[r2SCAN+rVV10//rev-vdW-DF2] NH2 on the (0001) surface of ruthenium precovered with 5.9 CH3 species per nm², supercell area of 1.02 nm² (remark: the same calculation in rev-vdW-DF2 missed its lab check on clean surfaces): formation energy relative to NH3(g) and H2(g) = -0.47 eV, adsorption energy relative to that on the clean surface (positive = destabilized) = 0.34 eV